| crystal | space group | system | method | remark | ΔEf [eV atom⁻¹] | experiment |
|---|---|---|---|---|---|---|
| ordered Na₀.₂₅Li₀.₇₅H | Pm3̄m, No. 221 | - | PET-MAD-S 1.6+D3(BJ) (machine-learned potential) | - | -0.38 | - |
| Zn₂PBr | P3m1, No. 156 | - | MS2 | doubtful: it includes the strain energy of another functional's geometry | -0.33 | - |
| In₃Al₃P₂As₄ | C222, No. 21 | - | r²SCAN | doubtful: it includes the strain energy of another functional's geometry | -0.51 | - |
| aragonite-type strontium carbonate | - | - | PBE+D3 | doubtful: it includes the strain energy of another functional's geometry | -2.40 | formation enthalpy -1220.1 kJ/mol (298 K) |
| Ca₄SnPbO₈ | P2/m, No. 10 | - | PBE | - | -2.30 | - |
| Bi6Te5SSe3 | - | sheet | r2SCAN+D3(BJ) | doubtful: it includes the strain energy of another functional's geometry | -0.26 | - |
| Ta₃VO₁₀ | Pm, No. 6 | - | r²SCAN | - | -2.93 | - |
| ordered Zn₀.₅Cd₀.₅TiO₃ | R3, No. 146 | - | SevenNet-0 (machine-learned potential) | - | -2.36 | - |